Computed values

Compound  Space group  Theory  Result
Sn6SiO8  No. 216  a calculation of effective masses (r2SCAN on HSE06's structure, without spin-orbit coupling)  average effective mass of holes 1.48 m₀; electron density-of-states effective mass 1.23 m₀; m*e along the lightest axis 0.50 m₀; effective electron mass mn* in the direction of largest mass 0.50 m₀; energy of the next band above the CBM at the same k-point, relative to the CBM 1.48 eV; valence-band DOS effective mass 5.41 m₀
TlCuZrS3  No. 63  r2SCAN, averaged at 300 K  average effective mass of holes 0.74 m₀
barium monoferrite (BaFe2S4)  -  r2SCAN+rVV10, averaged at 300 K  average effective mass of holes 1.77 m₀
Mo2TeSe3  No. 156  r2SCAN, averaged at 300 K  average effective mass of holes 1.39 m₀
Li2Sn2O5  C2/m  r2SCAN, averaged at 300 K  average effective mass of holes 3.62 m₀
TiS2  No. 166  r2SCAN+D4, averaged at 300 K  average effective mass of holes 0.25 m₀
LiSrGaN2  No. 10  r2SCAN+rVV10, averaged at 300 K  average effective mass of holes 1.11 m₀
perovskite CaHfS3  -  r2SCAN+rVV10, averaged at 300 K  average effective mass of holes 0.79 m₀
Ge4Te3I2  P-3m1  r2SCAN+rVV10, averaged at 300 K  average effective mass of holes 0.10 m₀
Ra2LuBiO6  No. 225  a calculation of effective masses (r2SCAN on HSE06's structure, without spin-orbit coupling)  average effective mass of holes 1.30 m₀; electron density-of-states effective mass 0.31 m₀; m*e along the lightest axis 0.32 m₀; effective electron mass mn* in the direction of largest mass 0.32 m₀; energy of the next band above the CBM at the same k-point, relative to the CBM 3.50 eV; valence-band DOS effective mass 13.01 m₀
Li3MnBr5  No. 1  r2SCAN+U, averaged at 300 K  average effective mass of holes 2.56 m₀
cubic perovskite LiBaH3  -  r2SCAN, without spin-orbit coupling, averaged at 300 K  average effective mass of holes 0.42 m₀
NaCrSe2  No. 166  r2SCAN+rVV10, averaged at 300 K  average effective mass of holes 2.10 m₀
AlSiS3  No. 12  r2SCAN+rVV10, averaged at 300 K  average effective mass of holes 1.09 m₀
YCd2SbO6  No. 146  a calculation of effective masses (r2SCAN on HSE06's structure, without spin-orbit coupling)  average effective mass of holes 5.10 m₀; electron density-of-states effective mass 0.30 m₀; m*e along the lightest axis 0.30 m₀; effective electron mass mn* in the direction of largest mass 0.31 m₀; energy of the next band above the CBM at the same k-point, relative to the CBM 3.74 eV; valence-band DOS effective mass 13.71 m₀
Li2TeI6  No. 148  r2SCAN+rVV10, averaged at 300 K  average effective mass of holes 1.81 m₀
CaNb2O4  No. 57  r2SCAN, averaged at 300 K  average effective mass of holes 0.71 m₀
RbCd2SbBr2  No. 115  r2SCAN+rVV10, averaged at 300 K  average effective mass of holes 0.43 m₀
InAlTe2  No. 160  a calculation of effective masses (r2SCAN on HSE06+D3's structure, without spin-orbit coupling)  average effective mass of holes 0.30 m₀; electron density-of-states effective mass 0.68 m₀; m*e along the lightest axis 0.27 m₀; effective electron mass mn* in the direction of largest mass 0.33 m₀; energy of the next band above the CBM at the same k-point, relative to the CBM 1.20 eV; valence-band DOS effective mass 0.48 m₀
LiBa2CuAs2  No. 187  r2SCAN, averaged at 300 K  average effective mass of holes 0.37 m₀
Ac2Th2O6Te  I4/mmm  r2SCAN, averaged at 300 K  average effective mass of holes 0.68 m₀
ilmenite-type CdSnO3  -  r2SCAN, averaged at 300 K  average effective mass of holes 3.81 m₀
Ag2CdTeI2  No. 44  r2SCAN+rVV10, averaged at 300 K  average effective mass of holes 0.81 m₀
CdSiN2  No. 122  a calculation of effective masses (r2SCAN on HSE06's structure, without spin-orbit coupling)  average effective mass of holes 1.14 m₀; electron density-of-states effective mass 0.32 m₀; m*e along the lightest axis 0.33 m₀; effective electron mass mn* in the direction of largest mass 0.33 m₀; energy of the next band above the CBM at the same k-point, relative to the CBM 1.44 eV; valence-band DOS effective mass 2.78 m₀